Q: What does r2SCAN+rVV10 give for an unsupported 7-cation-layer Hf0.5Zr0.5O2 (112) slab cleaved from the tetragonal P42/nmc phase (indexed with a = 3.6 Å, b = 3.6 Å, c = 5.2 Å, alternating Hf/Zr layers, no adsorbates) (remark: not checked against measurements; it may have no barrier to the lower form; only metastable)?
A: The surface energy (mean of both faces) is 1.92 J/m², the energy above the lowest structure found for this film is 6 meV per cation and the magnitude of the difference between its faces' vacuum levels is 0.13 eV.